Computed values

## orthorhombic IrZrGe2 in Immm
r²SCAN results
enthalpy of formation: -0.7 eV per atom

## rhombohedral AuRh3La2 in R-3m
r²SCAN results
enthalpy of formation: -0.7 eV per atom

## CsCoHfS3 in P21/m
r²SCAN results
enthalpy of formation: -1.4 eV per atom

## KNa2HgF6 in R3
r²SCAN results
enthalpy of formation: -2.3 eV per atom

## Ti3IrPd2 in P4/mmm
r²SCAN results
enthalpy of formation: -0.7 eV per atom

## Y2O3 in R-3c
r²SCAN results
enthalpy of formation: -3.8 eV per atom
expt.: Y2O3 (Ia-3): formation enthalpy = -1908.5 kJ/mol

## tetragonal GaBe2CuS4 in I-42m
r²SCAN results
enthalpy of formation: -0.9 eV per atom

## orthorhombic Ir4Rh3Ni4 in Immm
r²SCAN results
enthalpy of formation: 0.0 eV per atom

## Ba2Pd4ZnSn3 in P-4m2
r²SCAN results
enthalpy of formation: -0.7 eV per atom

## neptunite (Ti2Fe2LiNa2KSi8O24)
r2SCAN+U results
enthalpy of formation: -2.9 eV per atom

## monoclinic OsPbAg2Cl8 in P2/m
r2SCAN+rVV10 results
enthalpy of formation: -0.8 eV per atom

## tetragonal Ag5Sc4La in P4/mmm
r²SCAN results
enthalpy of formation: -0.3 eV per atom

## orthorhombic GaCoNd in Pnma
r²SCAN results
enthalpy of formation: -0.4 eV per atom

## tetragonal GaZn2Mg2Ca5 in P4/mbm
r²SCAN results
enthalpy of formation: -0.2 eV per atom

## triclinic ReLi4O5 in P-1
r²SCAN results
enthalpy of formation: -2.1 eV per atom

## monoclinic Np2PaCs2S6 in C2/m
r2SCAN+rVV10 results
enthalpy of formation: -1.9 eV per atom

## tetragonal BiCmO2Cl2 in P4mm
r²SCAN results
enthalpy of formation: -2.3 eV per atom

## Cu2MgTiSe4 in I-42m
r²SCAN results
enthalpy of formation: -0.9 eV per atom

## Mg14NbZn in Amm2
r²SCAN results
enthalpy of formation: 0.1 eV per atom

## monoclinic Np2CsO7 in Pm
r2SCAN+U results
enthalpy of formation: -2.6 eV per atom

## hexagonal GaHfNi2 in P63/mmc
r²SCAN results
enthalpy of formation: -0.6 eV per atom

## orthorhombic Ga2AuBaSi in Imm2
r²SCAN results
enthalpy of formation: -0.5 eV per atom

## Tl2CS3 in C2/c
r2SCAN+rVV10 results
enthalpy of formation: -0.1 eV per atom
expt.: Tl2CS3 (phase not stated): formation enthalpy = -87.9 kJ/mol (298 K)

## rhombohedral Pu3TlK2O12 in R-3m
r²SCAN results
enthalpy of formation: -2.2 eV per atom